Calculated properties

transition-state theory on HSE06-D3(BJ)//r²SCAN+rVV10 run on a-TiO₂ with a surface OH coverage of 4.1 per nm², reaction Ru(tmm)(CO)3 → Ru(tmm)(CO)2* + CO (Ru(tmm)(CO)3 = tricarbonyl(trimethylenemethane)ruthenium) at a full inhibitor layer of trimethoxy(propyl)silane (bound by Si(nPr)(OMe)3 + H* → SiC5H13O2* + CH4O; 2.0 per nm²), less one molecule per cell,, A = 1.46 nm², P = 10 Pa (remark: not checked against measurements; an unconfirmed saddle; one patch of a glass that a learned potential made; with estimated vibrations) finished: log10 of the rate constant of the reaction from the adsorbed state in s⁻¹ (250 °C) = -7.1
transition-state theory on rev-vdW-DF2//r²SCAN+rVV10 run on amorphous Si3N4 with 4.3 NH2 and 4.3 NH per nm², reaction RuO4 → RuO4* (in which the surface's Si-N bond parts) at a full inhibitor layer of octylphosphonic acid (bound by OctPO3H2 + NH2* → PC8H18O3* + NH3; 4.3 per nm²), less one molecule per cell,, 1.16 nm² cell, gas at 10 Pa (remark: not checked against measurements; a structure isn't fully relaxed; from a constrained structure, not a true saddle; its edge-sharing tetrahedra may be unusually reactive; its electronic state is in doubt; one patch of a glass that a learned potential made; other bonds change too; the reference layer relaxed to a lower form; the slab has a lower form; with estimated vibrations) finished: log10 of the rate constant of the reaction from the adsorbed state in s⁻¹ (250 °C) = -42.7
transition-state theory on rev-vdW-DF2//r²SCAN+rVV10 run on a-Al₂O₃ with a surface OH coverage of 7.2 per nm², reaction O-[C6H15Si]* + MoCl5 → O-MoCl4* + [C6H15Si]Cl at a full inhibitor layer of butyl(dimethylamino)dimethylsilane (bound by SiMe2(nBu)(NMe2) + H* → SiC6H15* + C2H7N; 2.7 per nm²), less one molecule per cell,, A = 1.11 nm², P = 10 Pa (remark: not checked against measurements; from a constrained structure, not a true saddle; one patch of a glass that a learned potential made; the reference layer relaxed to a lower form; the slab has a lower form; the true top may be higher; with estimated vibrations) finished: log10 of the rate constant of the reaction from the adsorbed state in s⁻¹ (400 °C) = -1.8
transition-state theory on rev-vdW-DF2//r²SCAN+rVV10 run on Si0.5Ge0.5(100), with OH on each dimer's Si and H on its Ge, on alternate sides of the row, reaction Ge-H* + BuSH → Ge-SBu* + H2 (BuSH = butanethiol), A = 1.22 nm², P = 10 Pa (remark: this method missed its lab check on sticking probabilities; one random arrangement of the alloy; with estimated vibrations) finished: log10 of the rate constant of the reaction from the adsorbed state in s⁻¹ (250 °C) = -1.7
transition-state theory on optB88-vdW//r²SCAN+rVV10 run on Ru(0001) with 1 ML of H in fcc hollow sites, reaction BuSH → SH* + C4H9* (BuSH = butanethiol), A = 1.01 nm², P = 10 Pa (remark: r2SCAN+rVV10 missed its lab check on sticking probabilities; with estimated vibrations) finished: log10 of the rate constant of the reaction from the adsorbed state in s⁻¹ (250 °C) = -3.7
transition-state theory on ωB97M-V//r²SCAN+rVV10 run on methylated a-SiO₂ representing SiOCH, with surface densities of 2.8 nm⁻² for Si-CH₃ and 1.4 nm⁻² for OH, reaction BuPO3H2 → O2P(OH)Bu* + H* (by O-H scission, opening one of the surface's Si-O bonds; BuPO3H2 = butylphosphonic acid), A = 1.45 nm², P = 10 Pa (remark: r2SCAN+rVV10 missed its lab check on sticking probabilities; a lower path may exist; one patch of a glass that a learned potential made; the slab may have a lower form; with estimated vibrations) finished: log10 of the rate constant of the reaction from the adsorbed state in s⁻¹ (250 °C) = -3.9
transition-state theory on optB88-vdW//r²SCAN+rVV10 run on amorphous HfO2 with 6.7 OH per nm², reaction OH* + imidazole → N2C3H3* + H2O, 1.19 nm² cell, gas at 10 Pa (remark: r2SCAN+rVV10 missed its lab check on sticking probabilities; one patch of a glass that a learned potential made; with estimated vibrations) finished: log10 of the rate constant of the reaction from the adsorbed state in s⁻¹ (250 °C) = 6.5
transition-state theory on optB88-vdW//r²SCAN+rVV10 run on native oxide of Co metal (wurtzite CoO(0001) model, 5.7 bridging OH groups per nm²), reaction [C2H3O2]* + HfCl4 → Cl* + [C2H3O2]HfCl3* at a full inhibitor layer of acetic acid (bound by AcOH + OH* → C2H3O2* + H2O; 5.7 per nm²), less one molecule per cell,, A = 1.40 nm², P = 10 Pa (remark: not checked against measurements; from a constrained structure, not a true saddle; the constraint may raise the top; this method nearly closes the oxide's gap; with estimated vibrations) finished: log10 of the rate constant of the reaction from the adsorbed state in s⁻¹ (250 °C) = -5.9